First-principles data

NaMgAl2SbTe3 (Cm)
functional: r²SCAN+rVV10
ΔHf: -0.66 eV atom⁻¹

monoclinic tribarium tungstate (Cc)
functional: HSE06
theoretical smallest direct band-gap energy Eg,dir: 4.21 eV

tetragonal TaVO₄ (P4̄2₁m)
functional: r²SCAN+rVV10
ΔHf: -3.00 eV atom⁻¹

trigonal Sc₆Sb₃N₅ (P3̄m1)
functional: r²SCAN
ΔHf: -1.61 eV atom⁻¹